* Al2 Ba2 O5 (P4/mmm, #123): HSE06 hybrid DFT density ρ 5.699 g/cc, average nearest-neighbor distance 2.066 Å, a-axis length 3.827 Å, length of lattice vector c 8.128 Å, average of the 5 shortest interatomic distances from the Al site 1.916 Å
* Cl1 Mo1 Ru1 S4 (P4/nmm, #129): rVV10 density ρ 3.593 g/cc, average nearest-neighbor distance 2.270 Å, a-axis length 8.056 Å, length of lattice vector c 5.137 Å, average of the 5 shortest interatomic distances from the Ru site 2.360 Å